Simulation summary

PBEsol run on TaVH (Cm) finished: minimum atomic pair distance r_min = 1.767 Å
PBE run on ScLuO3 (C2/m) finished: minimum atomic pair distance r_min = 2.065 Å
r2SCAN run on CaBrCl (P2/m) finished: minimum atomic pair distance r_min = 2.745 Å
PBEsol run on HfNb2TiC4 (C2/m) finished: minimum atomic pair distance r_min = 2.183 Å
PBE run on Pb3Se2Te (C2/m) finished: minimum atomic pair distance r_min = 3.087 Å
r2SCAN run on InGa2AlP4 (Cm) finished: minimum atomic pair distance r_min = 2.340 Å
PBEsol run on NaSb (P2_1/c) finished: minimum atomic pair distance r_min = 2.861 Å
PBE run on thortveitite-type Y2Si2O7 finished: minimum atomic pair distance r_min = 1.638 Å
PBEsol run on Co4SiGe (P2_1/m) finished: minimum atomic pair distance r_min = 2.274 Å
r2SCAN run on CsGeBr2Cl (Cm) finished: minimum atomic pair distance r_min = 2.339 Å
PBEsol run on TeSe (C2) finished: minimum atomic pair distance r_min = 2.664 Å
PBEsol run on Ga4PAsSb2 (Cm) finished: minimum atomic pair distance r_min = 2.363 Å
PBEsol run on Ga2Al3NP4 (Cm) finished: minimum atomic pair distance r_min = 1.917 Å
PBEsol run on Ni2Cu3 (C2/m) finished: minimum atomic pair distance r_min = 2.445 Å
PBE run on Pd5Cu2 (C2/m) finished: minimum atomic pair distance r_min = 2.648 Å
LDA run on Ge5STe4 (Cm) finished: minimum atomic pair distance r_min = 2.471 Å
PBEsol run on PdSeS (P2_1/c) finished: minimum atomic pair distance r_min = 2.117 Å
PBE run on Ga2Al2SiO8 (C2/m) finished: minimum atomic pair distance r_min = 1.742 Å
PBEsol run on YScN2 (C2/m) finished: minimum atomic pair distance r_min = 2.244 Å
PBE run on NiCuAl (Cm) finished: minimum atomic pair distance r_min = 2.447 Å
PBEsol run on CoPtAl2 (P21) finished: minimum atomic pair distance r_min = 2.410 Å
PBE run on Ni3In2Sb2 (C2/m) finished: minimum atomic pair distance r_min = 2.625 Å
PBE run on TiO2(B) (C2/m) finished: minimum atomic pair distance r_min = 1.774 Å
PBE run on Hf4AgIn (C2/m) finished: minimum atomic pair distance r_min = 2.982 Å